crystal, symmetry, system, theory, remark, net spin on the atom (in its Voronoi cell) [electrons], net s spin on the atom (in its PAW sphere) [electrons], net d spin on the atom (in its PAW sphere) [electrons], net f spin on the atom (in its PAW sphere) [electrons]
polar orthorhombic HfO2, Pca21, "nearest-neighbor V_O–Zr_Hf pair, charge -1, spin 1/2, on the O site with 4 Hf at a mean 2.18 Å, about C1 symmetry, nucleus: Zr with 6 O at 2.10 to 2.42 Å, part of the defect and with the most spin", HSE06 hybrid DFT, the electron may be partly the host's own, 0.383, 0.026, 0.247, 0.001